Computed values

F7V2 [No. 15] / r²SCAN+U / first-neighbor distance r(V–F): 1.74 Å